Calculated properties

When Na2C2PN (Pmm2, no. 25) is calculated with PET-OMat-S (machine-learned potential) (remark: doubtful: the cell and its end members may not have kept one structure), the NaCN–NaCP mixing energy (Pmmn endmembers as reference) is 70.15 meV/atom.
We ran optB88-vdW on Na4C4P3N (Fmm2, no. 42) (remark: doubtful: it includes the strain energy of another functional's geometry) and found that its NaCN–NaCP mixing energy (Pmmn endmembers as reference) is 46.69 meV/atom.